Q: What does GW (G0W0@HSE06) give for Ag$_{4}$Ge$_{2}$S$_{4}$TeSe (space group Cm, no. 8)?
A: The theoretical energy gap is 1.7 eV.

Task: estimate the HISS result for NiSn (space group P6$_{3}$/mmc, no. 194) (constrained to the PtSn lattice).
Answer: theoretical energy gap 0.0 eV

Q: What does HSE06 give for Mg$_{2}$CdZnS$_{4}$ (space group R3m, no. 160)?
A: The theoretical energy gap is 2.1 eV.

Q: What does PBEsol give for Ge$_{2}$SiC (space group P$\bar{4}$m2, no. 115) (+2.25% [110] uniaxial strain)?
A: The theoretical energy gap is 0.0 eV.